{"compound": "yttrium boride YB₃", "space_group": "No. 26", "method": "DFT-r2SCAN", "remark": "the crystal is unstable", "energy released on reaction with solid magnesium [eV per Mg atom]": 0.05}
{"compound": "yttrium magnesium nitride YMg₂N₂", "space_group": "No. 164", "method": "vdW-DF-cx", "energy released on reaction with solid magnesium [eV per Mg atom]": 0.00}
{"compound": "intermetallic NaNd₃Pt₈", "space_group": "No. 160", "method": "DFT-r2SCAN", "energy released on reaction with solid magnesium [eV per Mg atom]": 0.92, "first-stage gravimetric Mg uptake capacity [%]": 2.4}
{"compound": "lutetium boride LuB₃", "space_group": "No. 55", "method": "DFT-r2SCAN", "remark": "the crystal is unstable", "energy released on reaction with solid magnesium [eV per Mg atom]": 0.42}
{"compound": "zirconium zinc oxide Zr₄Zn₂O", "space_group": "No. 12", "method": "DFT-r2SCAN", "remark": "the crystal is unstable", "energy released on reaction with solid magnesium [eV per Mg atom]": 0.58}
{"compound": "X2-Y₂SiO₅", "method": "DFT-r2SCAN", "energy released on reaction with solid magnesium [eV per Mg atom]": 1.00, "first-stage gravimetric Mg uptake capacity [%]": 17.0}
{"compound": "Ba2 Br1 La1 N2", "space_group": "No. 164", "method": "r²SCAN+rVV10", "remark": "the crystal is unstable", "energy released on reaction with solid magnesium [eV per Mg atom]": 0.35}
{"compound": "scandium titanium copper oxide Sc₂Ti₂Cu₂O", "space_group": "No. 139", "method": "DFT-r2SCAN", "remark": "the crystal is unstable", "energy released on reaction with solid magnesium [eV per Mg atom]": 1.30}
{"compound": "scandium thallium oxide Sc₆Tl₂O", "space_group": "No. 225", "method": "DFT-r2SCAN", "remark": "the crystal is unstable", "energy released on reaction with solid magnesium [eV per Mg atom]": 0.18}
{"compound": "MgNb2N2", "space_group": "P-3m1", "method": "vdW-DF-cx", "remark": "the crystal is unstable", "energy released on reaction with solid magnesium [eV per Mg atom]": 0.01}
{"compound": "intermetallic Y₃CoNi₂Al₃", "space_group": "No. 189", "method": "DFT-r2SCAN", "remark": "the crystal is unstable", "energy released on reaction with solid magnesium [eV per Mg atom]": 0.72}
{"compound": "C1 N2 Y6", "space_group": "No. 12", "method": "r²SCAN+rVV10", "remark": "the crystal is unstable", "energy released on reaction with solid magnesium [eV per Mg atom]": 0.43}